Computed values

DFT-r2SCAN run on CoPt2 [I4/mmm], Pd-on-Pt substitution (Pd_Pt), sublattice concentration 1/18 finished: a-axis length = 2.714 Å, unit-cell edge length c = 11.41 Å, mean distance between the dopant and its 12 nearest neighbours = 2.734 Å, change in average atomic volume = -0.115 %
DFT-r2SCAN run on LuAu4 [I4/m] finished: a-axis length = 6.696 Å, unit-cell edge length c = 4.145 Å, ρ = 17.21 g/cm3, mean distance to the closest neighbouring atom = 2.959 Å, minimum distance between any two atoms = 2.958 Å
DFT-r2SCAN run on MoSn2O6 [P42/mnm], F-on-O substitution (F_O) (site 1 of 2), sublattice concentration 1/24 finished: a-axis length = 4.730 Å, unit-cell edge length c = 9.672 Å, mean distance between the dopant and its 3 nearest neighbours = 2.195 Å, change in average atomic volume = 0.835 %
DFT-r2SCAN run on HfWTi2O8 [C222] finished: a-axis length = 5.536 Å, b-axis length = 9.807 Å, unit-cell edge length c = 5.527 Å
DFT-r2SCAN run on V3Mo2Rh [P4/mmm] finished: a-axis length = 3.045 Å, unit-cell edge length c = 9.113 Å
DFT-PBEsol run on Co3Pt3Ni [R3m] finished: a-axis length = 2.645 Å, unit-cell edge length c = 44.23 Å
DFT-r2SCAN run on ScTiSnN [P-3m1], O-on-N substitution (O_N) (next to 6 Ti), sublattice concentration 1/8 finished: a-axis length = 3.236 Å, unit-cell edge length c = 13.85 Å, mean distance between the dopant and its 6 nearest neighbours = 2.152 Å, change in average atomic volume = 0.229 %
DFT-r2SCAN run on MgTaIrZn [F-43m] finished: a-axis length = 6.285 Å
DFT-r2SCAN run on SnGe4Si [P1], As-on-Sn substitution (As_Sn) (next to 2 Ge and 2 Si), sublattice concentration 1/4 finished: a-axis length = 4.066 Å, b-axis length = 7.102 Å, unit-cell edge length c = 10.73 Å, mean distance between the dopant and its 4 nearest neighbours = 2.517 Å, change in average atomic volume = -1.126 %
DFT-r2SCAN run on Pd3Cu5 [Cmmm] finished: a-axis length = 6.929 Å, b-axis length = 7.705 Å, unit-cell edge length c = 3.852 Å
DFT-PBEsol run on SnZrO3 [P4mm] finished: a-axis length = 4.066 Å, unit-cell edge length c = 4.309 Å, ρ = 6.013 g/cm3, mean distance to the closest neighbouring atom = 2.097 Å
DFT-r2SCAN run on InAsS3, 2D form finished: a-axis length = 3.694 Å, b-axis length = 6.367 Å, height difference Δz between the highest and lowest atoms = 6.362 Å
DFT-PBEsol run on NiV2O6 [Amm2], W-on-vanadium substitution (W_V) (7-fold site), sublattice concentration 1/8 finished: a-axis length = 5.166 Å, b-axis length = 5.369 Å, unit-cell edge length c = 9.193 Å, average nearest-neighbor distance at the doped site = 1.697 Å, change in average atomic volume = 1.237 %
DFT-PBEsol run on BiSb2GaSe6, Zn-on-Ga substitution (Zn_Ga) in a sheet, sublattice concentration 1/4 finished: a-axis length = 3.981 Å, b-axis length = 6.811 Å, height difference Δz between the highest and lowest atoms = 7.152 Å, mean distance between the dopant and its 4 nearest neighbours = 2.526 Å, per-atom area change ΔA/A0 = -0.398 %
DFT-r2SCAN run on TiMnRuAl [F-43m], Mo-on-Mn substitution (Mo_Mn), sublattice concentration 1/8 finished: a-axis length = 6.116 Å, mean distance between the dopant and its 8 nearest neighbours = 2.607 Å, change in average atomic volume = 0.468 %
DFT-r2SCAN run on In5Ga3Sb8 [P1], Ge-on-Ga substitution (Ge_Ga) (site 3 of 3), sublattice concentration 1/6 finished: a-axis length = 4.549 Å, b-axis length = 7.850 Å, unit-cell edge length c = 15.71 Å, mean distance between the dopant and its 4 nearest neighbours = 2.744 Å, change in average atomic volume = 0.733 %